Computed values

compound  space group  case  functional  remark  result
Ge2Sn3ZnO6  P4mm  -  hybrid DFT (HSE06)  -  calculated band gap 1.31 eV
Ba$_2$InGaO$_5$  Cm  -  DFT-PBEsol  -  calculated smallest direct gap 2.166 eV
CsRbPdH$_4$  I$\bar{4}$m2  -  hybrid DFT (HSE06)  -  calculated band gap 3.70 eV
NaIn4I5  R-3m  -  hybrid DFT (HSE06)  -  volume 41.7 Å³/atom
Mo$_2$VSe$_2$Te$_4$  P3m1  -  ωB97X  -  net magnetic moment 0.11 μB/atom
Fe$_3$Pt$_2$PdNi$_2$  Pmmm  -  DFT-PBEsol  -  net magnetic moment 1.38 μB/atom
NaAlSiSe$_4$  I$\bar{4}$  -  DFT (r2SCAN)  -  formation energy -0.92 eV/atom
Bi2O2S  Pnnm  +0.5% biaxial strain in the (100) plane  DFT (r2SCAN)  doubtful  hole mass (harmonic mean over directions) 0.916 m_e
NbRu$_2$Ni  P4/mmm  -  SevenNet-0 (machine-learned potential)  -  shear modulus (Hill average) 30.63 GPa; Young's modulus (Hill average) 87.99 GPa; elastic constant C11 259.0 GPa; elastic constant C12 202.3 GPa; elastic constant C13 214.7 GPa; elastic constant C33 305.3 GPa
kesterite Cu2ZnSiS4  I-4  on the lattice of Cu2ZnGeS4  PET-MAD-S 1.6 (machine-learned potential)  -  elastic constant C44 46.64 GPa; Poisson's ratio (Hill average) 0.289; longitudinal speed of sound in a polycrystal 5.377 km/s; transverse speed of sound in a polycrystal 2.931 km/s; elastic Debye temperature 367.6 K
VMo$_6$Cr  Cmmm  -  WC  -  calculated band gap 0.00 eV
BaVNiAs$_2$  I$\bar{4}$m2  spins up-up-down  SOGGA  -  net magnetic moment 0.07 μB/atom
Sn4Zn4Te3Se5  Cmm2  -  rev-vdW-DF2  -  density of states within about 0.4 eV of the Fermi level 0.137 states/eV per atom
Rh$_2$CoNiAl$_4$  P4mm  -  PBEsol+DMFT  -  largest lasting moment of a d shell in the paramagnet 0.305 μB; largest instantaneous moment of a d shell 1.352 μB; mass enhancement of the quasiparticles 1.374
Pb$_3$SnSe$_3$Te  Amm2  -1% biaxial strain in the (001) plane  GFN1-xTB (tight binding)  -  energy relative to the unstrained cell 2.990 meV/atom; mean in-plane stress, positive in tension -1.880 GPa
MgHf$_2$C  R3m  -  hybrid DFT (HSE06)  -  lowest optical phonon at the zone centre (negative if imaginary) 115.0 cm⁻¹